DFT results

DFT (PBEsol) gives the (11-20) surface of In2PAs (space group R-3m) (7.8 Å film) a specific surface energy of 0.7 J/m².
PET-OMAD-S (machine-learned potential) gives Y₂AlSi₂(100) (space group Immm, #71) (12.2 Å slab) a specific surface energy of 1.4 J/m².
rigid-ion Morse (force field) gives the (100) surface of theta-Al2O3 (space group C2/m) (22.9 Å film) a specific surface energy of 1.7 J/m². In experiments on Al2O3 (phase not stated), the mean surface energy is 0.905 J/m² (polycrystal).
DFT (PBE) predicts that InGa₂Al₃Sb₆(10-10) (space group P31m, #157) (13.3 Å slab) has a specific surface energy of 0.4 J/m².
DFT (r2SCAN) predicts that Au₂Cu(0001) (space group P-3m1, #164) (13.4 Å slab) (remark: doubtful: it includes the strain energy of another functional's geometry) has a specific surface energy of 0.8 J/m².
PET-OMat-S (machine-learned potential) predicts that β-Lu₂Si₂O₇(110) (5.3 Å slab) has a specific surface energy of 1.1 J/m².
DFT (r2SCAN) predicts that Ta₅Nb(100) (space group P2/m, #10) (5.7 Å slab) (remark: doubtful: it includes the strain energy of another functional's geometry) has a specific surface energy of 2.9 J/m².
r2SCAN+D4 predicts that orthorhombic CaH₂(100) (14.8 Å slab) has a specific surface energy of 0.7 J/m².
EAM (force field) gives the (100) surface of Fe5Ni (space group Cmmm) (8.1 Å film) a specific surface energy of 1.5 J/m².
PET-OMat-S (machine-learned potential) predicts that TiNiGe(100) (space group Pnma, #62) (12.4 Å slab) has a specific surface energy of 2.0 J/m².
optB88-vdW predicts that the (001) surface of ZnSb2 (space group Pa-3) (13.1 Å film) (remark: doubtful: it includes the strain energy of another functional's geometry) has a specific surface energy of 0.4 J/m².
PET-OMat-S (machine-learned potential) predicts that the (010) surface of In3PAs2 (space group Imm2) (6.4 Å film) has a specific surface energy of 0.5 J/m².
DFT (LDA) gives Ga₂AlP₃(100) (space group Imm2, #44) (7.7 Å slab) (remark: doubtful: it includes the strain energy of another functional's geometry) a specific surface energy of 1.0 J/m².
DFT (LDA) gives the (110) surface of Rh (space group Fm-3m) (8.0 Å film) (remark: doubtful: it includes the strain energy of another functional's geometry) a specific surface energy of 3.0 J/m².
DFT (PBE) gives HgCd(11-20) (space group R-3m, #166) (3.5 Å slab) a specific surface energy of 0.3 J/m².
DFT (r2SCAN) predicts that TaAsP(100) (space group C2/m, #12) (4.0 Å slab) (remark: doubtful: it includes the strain energy of another functional's geometry) has a specific surface energy of 1.1 J/m².
PET-OMat-S (machine-learned potential) gives ThBi₂(100) (space group P4/nmm, #129) (6.8 Å slab) a specific surface energy of 0.8 J/m².
DFT (r2SCAN) predicts that AlTaCSi(11-20) (space group R3m, #160) (7.6 Å slab) has a specific surface energy of 1.8 J/m².
DFT (PBE) gives the (110) surface of ZrTiSi4 (space group F222) (4.3 Å film) (remark: doubtful: the cells may differ in a second way, such as a distortion that only some of them made, so their differences needn't come from the stated change) a specific surface energy of 1.7 J/m².
SevenNet-0 (machine-learned potential) predicts that HfNiSi₂(100) (space group Pmn2₁, #31) (5.7 Å slab) has a specific surface energy of 1.2 J/m².
MACE-MPA-0 (machine-learned potential) gives the (101) surface of PdPb2 (space group I4/mcm) (9.1 Å film) a specific surface energy of 0.5 J/m².
DFT (PBEsol) gives BiSb₃Te₆(010) (space group Cm, #8) (6.4 Å slab) a specific surface energy of 0.4 J/m².
SevenNet-0 (machine-learned potential) gives Zn₂AsBr(11-20) (space group R3m, #160) (4.1 Å slab) a specific surface energy of 0.1 J/m².
DFT (PBEsol) gives In₂GaP₂As(11-20) (space group P3m1, #156) (8.2 Å slab) a specific surface energy of 0.6 J/m².